Simulation summary

| Compound | Symmetry | Functional | Remark | ΔE_f [eV/atom] | observed |
|---|---|---|---|---|---|
| InGa2AlN2P2 | Pm | DFT (r2SCAN) | - | -0.37 | - |
| pyrite-type CoTe2 | - | OFR2 | doubtful: it includes the strain energy of another functional's geometry | -0.21 | CoTe2 (Pnnm): formation enthalpy = -19.5 kcal/mol, or -0.282 eV/atom (measured at 603-723 K, corrected to 298 K with estimated heat capacity change, emf cell) |